First-principles data

Ga3Al2Sb5 (space group C2), (100) surface, 14.5 Å film / hybrid DFT (HSE06) / calculated bandgap energy: 0.86 eV [observed: Al0.4Ga0.6Sb (alloy, F-43m): band gap 1.16 eV (300 K, cast ingot, p-type 8.6e17 to 2.8e18 cm-3, optical)]
Al3In2BAs6 (space group Cm, No. 8), point defect Ga_{In} (site 2 of 2), substitution level 1/6 / PBEsol+D3(BJ) (remark: doubtful: it includes the strain energy of another functional's geometry) / substitution energy E_sub: -0.44 eV